{"compound": "RbMg6(BF4)F12", "space_group": "P21/m, No. 11", "method": "r2SCAN meta-GGA", "elongation of the equilibrium crystal shape": 1.59, "equilibrium crystal shape (ECS) flatness": 3.79, "fraction of the Wulff shape covered by the predominant {hkl} family [%]": 71, "mean specific surface energy of the Wulff polyhedron [J m⁻²]": 0.27, "E_f of a 5 nm nanoparticle [eV atom⁻¹]": -3.608}
{"compound": "NaBi3Se5", "space_group": "C2/m", "method": "r2SCAN+rVV10", "elongation of the equilibrium crystal shape": 1.24, "equilibrium crystal shape (ECS) flatness": 1.05, "fraction of the Wulff shape covered by the predominant {hkl} family [%]": 17, "mean specific surface energy of the Wulff polyhedron [J m⁻²]": 0.45, "E_f of a 5 nm nanoparticle [eV atom⁻¹]": -0.508, "sphericity of the equilibrium crystal shape": 0.92}
{"compound": "IrO2", "space_group": "P42/mnm", "method": "r2SCAN meta-GGA", "elongation of the equilibrium crystal shape": 1.03, "equilibrium crystal shape (ECS) flatness": 1, "fraction of the Wulff shape covered by the predominant {hkl} family [%]": 45, "mean specific surface energy of the Wulff polyhedron [J m⁻²]": 1.94, "E_f of a 5 nm nanoparticle [eV atom⁻¹]": -0.782, "sphericity of the equilibrium crystal shape": 0.92}
{"compound": "Zr6In4C3H2", "space_group": "P3m1, No. 156", "method": "r2SCAN meta-GGA", "elongation of the equilibrium crystal shape": 1, "equilibrium crystal shape (ECS) flatness": 6.86, "fraction of the Wulff shape covered by the predominant {hkl} family [%]": 78, "mean specific surface energy of the Wulff polyhedron [J m⁻²]": 0.46, "E_f of a 5 nm nanoparticle [eV atom⁻¹]": -0.605, "sphericity of the equilibrium crystal shape": 0.53}
{"compound": "Ba6Ti4O13(O2)", "space_group": "P4/nmm, No. 129", "method": "r2SCAN+rVV10", "elongation of the equilibrium crystal shape": 1, "fraction of the Wulff shape covered by the predominant {hkl} family [%]": 56, "mean specific surface energy of the Wulff polyhedron [J m⁻²]": 0.82}
{"compound": "BaBe13", "space_group": "P-6, No. 174", "method": "r2SCAN meta-GGA", "elongation of the equilibrium crystal shape": 1, "equilibrium crystal shape (ECS) flatness": 1.97, "fraction of the Wulff shape covered by the predominant {hkl} family [%]": 46, "mean specific surface energy of the Wulff polyhedron [J m⁻²]": 1.22, "E_f of a 5 nm nanoparticle [eV atom⁻¹]": 0.189, "sphericity of the equilibrium crystal shape": 0.86}
{"compound": "NaIn7Sb7", "space_group": "P3m1, No. 156", "method": "r2SCAN+rVV10", "elongation of the equilibrium crystal shape": 1, "equilibrium crystal shape (ECS) flatness": 1.5, "fraction of the Wulff shape covered by the predominant {hkl} family [%]": 55, "mean specific surface energy of the Wulff polyhedron [J m⁻²]": 0.44, "E_f of a 5 nm nanoparticle [eV atom⁻¹]": -0.090, "sphericity of the equilibrium crystal shape": 0.82}
{"compound": "VBO4", "space_group": "P3121, No. 152", "method": "r2SCAN meta-GGA", "elongation of the equilibrium crystal shape": 1.46, "equilibrium crystal shape (ECS) flatness": 1, "fraction of the Wulff shape covered by the predominant {hkl} family [%]": 47, "mean specific surface energy of the Wulff polyhedron [J m⁻²]": 0.47, "E_f of a 5 nm nanoparticle [eV atom⁻¹]": -2.452, "sphericity of the equilibrium crystal shape": 0.90}
{"compound": "Mn2FeB2", "space_group": "P4/mbm", "method": "r2SCAN meta-GGA", "elongation of the equilibrium crystal shape": 1, "equilibrium crystal shape (ECS) flatness": 1.05, "fraction of the Wulff shape covered by the predominant {hkl} family [%]": 36, "mean specific surface energy of the Wulff polyhedron [J m⁻²]": 2.76, "E_f of a 5 nm nanoparticle [eV atom⁻¹]": -0.145, "sphericity of the equilibrium crystal shape": 0.96}
{"compound": "BaPbAl4O2(BO3)4", "space_group": "R-3", "method": "r2SCAN meta-GGA", "elongation of the equilibrium crystal shape": 1, "equilibrium crystal shape (ECS) flatness": 2.18, "fraction of the Wulff shape covered by the predominant {hkl} family [%]": 53, "mean specific surface energy of the Wulff polyhedron [J m⁻²]": 0.67, "E_f of a 5 nm nanoparticle [eV atom⁻¹]": -2.771, "sphericity of the equilibrium crystal shape": 0.80}
{"compound": "CsNi27Ge9Te18", "space_group": "P-6m2", "method": "r2SCAN+rVV10", "elongation of the equilibrium crystal shape": 1, "equilibrium crystal shape (ECS) flatness": 7.31, "fraction of the Wulff shape covered by the predominant {hkl} family [%]": 75, "mean specific surface energy of the Wulff polyhedron [J m⁻²]": 0.22, "E_f of a 5 nm nanoparticle [eV atom⁻¹]": -0.170, "sphericity of the equilibrium crystal shape": 0.53}
{"compound": "2H-molybdenum disulfide", "space_group": "P63/mmc, No. 194", "method": "r2SCAN+D4", "elongation of the equilibrium crystal shape": 1, "equilibrium crystal shape (ECS) flatness": 8.75, "fraction of the Wulff shape covered by the predominant {hkl} family [%]": 73, "mean specific surface energy of the Wulff polyhedron [J m⁻²]": 0.42}
{"compound": "Y2Ir2O7", "space_group": "Fd-3m", "method": "r2SCAN meta-GGA", "elongation of the equilibrium crystal shape": 1, "equilibrium crystal shape (ECS) flatness": 1, "mean specific surface energy of the Wulff polyhedron [J m⁻²]": 1.47, "E_f of a 5 nm nanoparticle [eV atom⁻¹]": -2.150}
{"compound": "Sr2GdTaO6", "space_group": "P21/c", "method": "r2SCAN+rVV10", "elongation of the equilibrium crystal shape": 1.01, "equilibrium crystal shape (ECS) flatness": 1.02, "fraction of the Wulff shape covered by the predominant {hkl} family [%]": 24, "mean specific surface energy of the Wulff polyhedron [J m⁻²]": 1.36, "E_f of a 5 nm nanoparticle [eV atom⁻¹]": -3.331, "sphericity of the equilibrium crystal shape": 0.94}
{"compound": "Sc3Zr6Ga2Ge6Te", "space_group": "P-4m2, No. 115", "method": "r2SCAN+rVV10", "elongation of the equilibrium crystal shape": 1, "equilibrium crystal shape (ECS) flatness": 5.04, "fraction of the Wulff shape covered by the predominant {hkl} family [%]": 71, "mean specific surface energy of the Wulff polyhedron [J m⁻²]": 0.62, "E_f of a 5 nm nanoparticle [eV atom⁻¹]": -0.783, "sphericity of the equilibrium crystal shape": 0.60}
{"compound": "Tm2Fe2Br", "space_group": "P63/mmc, No. 194", "method": "r2SCAN meta-GGA", "elongation of the equilibrium crystal shape": 1, "equilibrium crystal shape (ECS) flatness": 2.83, "fraction of the Wulff shape covered by the predominant {hkl} family [%]": 56, "mean specific surface energy of the Wulff polyhedron [J m⁻²]": 0.71, "E_f of a 5 nm nanoparticle [eV atom⁻¹]": -0.439, "sphericity of the equilibrium crystal shape": 0.78}